A Zn atom (bonded to 4 O; 3.29 Å from the defect) at an O vacancy holding one H (charge +1; as H on metal; the missing O was bonded to 1 In, 1 Ga and 1 Zn; nearest metals Zn at 1.8 Å, Ga at 2.0 Å, In at 2.7 Å, Zn at 3.3 Å and Zn at 3.4 Å) in amorphous oxide with a metal composition of In:Ga:Zn = 5:1:6 was studied in HSE06 on r²SCAN geometries (remark: such values missed their lab check; a learned potential made the glass), where its nuclear quadrupole coupling constant C_Q of ⁶⁷Zn equals 43.3 MHz. A Zn atom (bonded to 4 O at 2.01 to 2.05 Å) in amorphous In-Ga-Zn oxide (In:Ga:Zn = 1:3:6) (defect-free, quenched sample 2) was studied in r²SCAN with semicore states (remark: such values missed their lab check; a learned potential made the glass; the sign means little, as η is near 1), where its nuclear quadrupole coupling constant C_Q of ⁶⁷Zn equals -16.7 MHz. Within LAK on r²SCAN geometries, a Zn atom (bonded to 4 O at 1.93 to 2.00 Å) in a-InGaZnO4 (cooling rate 3 K/ps) (sample 4, generated by quenching, no defect introduced) (remark: such values missed their lab check; a learned potential made the glass) is found to have a nuclear quadrupole coupling constant C_Q of ⁶⁷Zn of -20.9 MHz. Within r2SCAN, a Zn atom (bonded to 4 O; 2.75 Å from the defect) at interstitial H (charge +1; as a hydroxyl; nearest metals Zn at 2.3 Å, Zn at 2.5 Å, In at 2.7 Å, Zn at 2.7 Å and In at 2.9 Å) in amorphous indium zinc oxide with an atomic In:Zn ratio of 1:1 (remark: such values missed their lab check; a learned potential made the glass; includes a lasting rearrangement of the glass) is found to have a nuclear quadrupole coupling constant C_Q of ⁶⁷Zn of -21.8 MHz and an asymmetry ηQ of the quadrupole coupling tensor of 0.72. Within r2SCAN, a Zn atom (bonded to 3 O at 1.85 to 1.98 Å) in amorphous gallium zinc oxide with an atomic Ga:Zn ratio of 1:5 (sample 2, generated by quenching, no defect introduced) (remark: such values missed their lab check; a learned potential made the glass) is found to have a nuclear quadrupole coupling constant C_Q of ⁶⁷Zn of 49.5 MHz and an asymmetry ηQ of the quadrupole coupling tensor of 0.72. A Zn atom (bonded to 4 O; 3.02 Å from the defect) at interstitial H (charge +1; as a hydroxyl; nearest metals Ga at 2.4 Å, Ga at 2.6 Å, Zn at 2.6 Å, Zn at 2.6 Å and Zn at 2.6 Å) in amorphous gallium zinc oxide with an atomic Ga:Zn ratio of 1:1 was studied in LAK on r²SCAN geometries (remark: such values missed their lab check; a learned potential made the glass; includes a lasting rearrangement of the glass), where its nuclear quadrupole coupling constant C_Q of ⁶⁷Zn equals -7.3 MHz. Within HSE06 on r²SCAN geometries, a Zn atom (neighbours O at 1.94, 1.97, 2.03 and 2.15 Å; nearest metal Zn at 2.72 Å; 3.2 Å from the defect) at an O vacancy (charge +2; the missing O was bonded to 4 Zn; nearest metals Zn at 2.2 Å, Zn at 2.6 Å, Zn at 3.0 Å, Ga at 3.1 Å and Zn at 3.2 Å) in amorphous Ga-Zn oxide (Ga:Zn = 1:2) (remark: such values missed their lab check; a learned potential made the glass) is found to have a nuclear quadrupole coupling constant C_Q of ⁶⁷Zn of 18.8 MHz and an asymmetry ηQ of the quadrupole coupling tensor of 0.48. Within r²SCAN with semicore states, a Zn atom (bonded to 4 O at 1.89 to 2.04 Å) in amorphous indium zinc oxide with an atomic In:Zn ratio of 1:2 (sample 2, generated by quenching, no defect introduced) (remark: such values missed their lab check; a learned potential made the glass) is found to have a nuclear quadrupole coupling constant C_Q of ⁶⁷Zn of -18.4 MHz. A Zn atom (bonded to 4 O; 3.29 Å from the defect) at an O vacancy (charge +2; the missing O was bonded to 4 In; nearest metals In at 2.2 Å, In at 2.5 Å, In at 2.6 Å, In at 2.6 Å and Zn at 2.9 Å) in amorphous indium zinc oxide with an atomic In:Zn ratio of 1:3 was studied in r2SCAN (remark: such values missed their lab check; a learned potential made the glass), where its nuclear quadrupole coupling constant C_Q of ⁶⁷Zn equals -10.1 MHz and its asymmetry ηQ of the quadrupole coupling tensor equals 0.51. Within r2SCAN, a Zn atom (bonded to 4 O; 2.40 Å from the defect) at interstitial H (charge -1; as a hydroxyl; nearest metals Zn at 2.4 Å, Zn at 2.5 Å, Ga at 2.5 Å, Zn at 2.8 Å and In at 3.1 Å) in amorphous oxide with a metal composition of In:Ga:Zn = 1:3:2 (remark: such values missed their lab check; a learned potential made the glass; metals trap two of the electrons, and in HSE06 such forms are almost never as stable as charge +1; includes a lasting rearrangement of the glass; the sign means little, as η is near 1) is found to have a nuclear quadrupole coupling constant C_Q of ⁶⁷Zn of 16.9 MHz and an asymmetry ηQ of the quadrupole coupling tensor of 0.99. Within HSE06 on r²SCAN geometries, a Zn atom (bonded to 4 O; 3.84 Å from the defect) at an O vacancy holding one H (charge +1; as H on metal; the missing O was bonded to 1 In, 1 Ga and 1 Zn; nearest metals In at 1.8 Å, Zn at 2.5 Å, Ga at 2.6 Å, In at 3.2 Å and Zn at 3.4 Å) in amorphous oxide with a metal composition of In:Ga:Zn = 1:1:4 (remark: such values missed their lab check; a learned potential made the glass) is found to have a nuclear quadrupole coupling constant C_Q of ⁶⁷Zn of 12.3 MHz. A Zn atom (bonded to 5 O; 3.73 Å from the defect) at an O vacancy (charge +2; the missing O was bonded to 2 Ga and 1 Zn; nearest metals Zn at 2.0 Å, Ga at 2.2 Å, Ga at 2.3 Å, Ga at 2.5 Å and Ga at 3.3 Å) in amorphous oxide with a metal composition of In:Ga:Zn = 2:1:1 was studied in r2SCAN (remark: such values missed their lab check; a learned potential made the glass), where its nuclear quadrupole coupling constant C_Q of ⁶⁷Zn equals -21.3 MHz and its asymmetry ηQ of the quadrupole coupling tensor equals 0.47.